Calculated properties

crystal & symmetry & system & theory & remark & hole effective mass (harmonic mean over directions) [m₀] \\
\hline
BaSrHfTiO6 & F-43m & - & PBE & doubtful & 1.145 \\
rhombohedral ordered Mg0.5Zn0.5O & R3m, #160 & biaxial ε∥ = -0.75%, (10-10) plane & PBEsol & doubtful & 0.721 \\
zincblende BP & - & - & r2SCAN+rVV10 & - & 0.264 \\
rhombohedral barium aluminum zirconium oxide BaAl2ZrO6 & R32, #155 & - & PBEsol & - & 1.038 \\
GePb3SSe2Te & - & 2D sheet, uniaxially strained by +0.75% along a shortest lattice vector & PBEsol & - & 0.266 \\
orthorhombic ordered Ge0.5Si0.5O2 & Imm2, #44 & at p = 5 GPa & GLLB-SC & doubtful & 2.326 \\
KBiZr2O6 & Fm-3m & - & PBE & doubtful & 1.591 \\
Sc5BN6 & R32 & - & r2SCAN+rVV10 & - & 0.695 \\
monoclinic GeHf3N8Si2 & Pm, #6 & - & GLLB-SC & doubtful & 3.766 \\
rhombohedral lithium tantalum niobium oxide Li2TaNbO6 & R-3, #148 & under uniaxial strain of -2% in the [1-100] direction & PBEsol & doubtful & 1.637 \\
tetragonal lithium scandium oxide LiScO2 & I4_1/amd, #141 & - & vdW-DF & - & 1.506 \\
Na2TaNbO6 & R3 & -1% biaxial strain in the (0001) plane & PBE & doubtful & 3.583 \\
RbKH4N2 & Pm & -0.75% uniaxial strain along [100] & r2SCAN & doubtful & 1.770 \\
tetragonal sodium cesium selenide NaCsSe & P4/nmm, #129 & - & PBEsol & - & 1.373 \\
Sc5Al2N7 & C2/m & - & WC & - & 0.400 \\
SnZnSSe & R3m & - & LDA & doubtful: the gap is so narrow that the bands may be inverted & 0.167 \\